DFT results

Task: estimate the r²SCAN result for cleavage along the (110) plane of lead(II) selenide (PbSe) in Fm-3m, no. 225 (cut between atomic planes 2.18 Å apart, with Pb and Se outermost on both sides) (remark: not checked against measurements).
Answer: relaxed cleavage energy (sum over both faces, 1×1 cell) 0.755 J/m^2, sum of the unrelaxed surface energies of the two cleavage faces (γ1 + γ2) 1.131 J/m^2, ideal cleavage strength (rigid separation) 6.67 GPa, critical opening δc at peak cohesive stress 0.65 Å and unrelaxed cleavage energy per broken bond 0.48 eV

Task: estimate the PBE0-D3(BJ)/SMD//B3LYP-D4 result for H3PO4-induced splitting of Ge(SiH3)3-OH (SiGe model cluster) at its Ge–O bond under aqueous conditions (3 further explicit waters, etchant at 1 mol/L, an alternative to the lowest path found, associative path) (remark: this method missed its lab check; rough, as a constrained structure stands in for a saddle).
Answer: maximum Gibbs energy rise from the reactants or any minimum to a later transition state at 25 °C 50.3 kJ mol⁻¹

Q: What does r2SCAN+rVV10 give for the etch step *In + *OH + HCl(g) + H2O(g) → *In-Cl + H2O(g) + H2O(g) (HCl turning OH into H2O, with H2O as the proton's relay) on cubic bixbyite In2O3(111) with a hydroxylated surface of 3.4 bridging OH/nm² (1.78 nm² cell)?
A: The slab valence band maximum (VBM) including surface states, relative to vacuum, before reaction is -5.77 eV, the pre-reaction lowest unoccupied energy level of the slab with respect to vacuum is -4.04 eV, the E_HOMO − E_vac of the slab (after the step, any gaseous product desorbed) is -6.11 eV and the lowest unoccupied eigenvalue of the reacted slab, referenced to the vacuum level, with no gas-phase products present is -4.36 eV.

Q: What does RPBE on r2SCAN geometries give for Cu migration by the vacancy mechanism in RuSi in Pm-3m (on Ru's site, paired with a vacancy of Ru) (remark: not checked against measurements; an upper bound; activation energies built on it missed their lab check)?
A: The migration barrier in all three dimensions is 3.23 eV and the peak energy of the highest impurity–vacancy exchange step, measured from the most strongly bound impurity–vacancy pair is 1.64 eV.

Q: What does r2SCAN on r2SCAN+rVV10 geometries give for the reaction Zn-O + HCl → Zn-Cl + H-O of one molecule with one Zn-O bond in Zn2SiO4 in the amorphous state (at one 1.95 Å bond picked as typical, with the attacked Zn bonded to 4 O, and the leaving O to 1 Si and 2 Zn at angles of 109° and 135° to the bond) (remark: the same calculation in r2SCAN+rVV10 missed its lab check on reaction energies; a learned potential made the glass; other bonds change too; the search is unsure in glasses with a metal; the molecule falls apart with no barrier)?
A: The product-state energy with the free molecule plus empty glass as the zero of energy (negative = more stable) is 1.10 eV.

Q: What does r²SCAN give for the Cu interstitial in cubic gallium antimonide (in the lowest form on its migration path) (remark: a rival form or path lies close; not checked against measurements)?
A: The lowest eigenvalue of the elastic dipole tensor in charge state +1, with the Fermi level at the VBM (positive for lattice expansion) is 3.5 eV, the P2 (principal elastic dipole components ordered P1 ≤ P2 ≤ P3, positive = expansive), q = +1, EF = E_VBM is 3.5 eV and the P_max(q = +1, EF = E_VBM), largest eigenvalue of the elastic dipole tensor (positive = expansion) is 5.0 eV.

Q: What does r2SCAN+rVV10 give for the etch step PF3(g) → F (on 2 Zr) + PF2 (on 1 O and 1 Zr), with the surface's Zr-O parted (PF3 breaking its P-F bond) on clean m-ZrO2(001) (1.07 nm² cell) (remark: not checked against measurements; the surface is metastable, as it has a lower form)?
A: The reactant adsorption energy before reaction (negative means binding) is -0.82 eV and the E(product) − E(separated reactants) is -3.16 eV.

Task: estimate the RPBE//r2SCAN+rVV10 result for the removal of one surface atom as MoBr5(g) on Mo(211) slab, initially bare, with Br surface coverage of 16.5 atoms per square nanometre (0.97 nm² cell) (remark: not checked against measurements; a rebuilt layer, which a real surface needn't reach; an upper bound).
Answer: energy cost of removal at the easiest site found, with any ligands abstracted from the surface -0.01 eV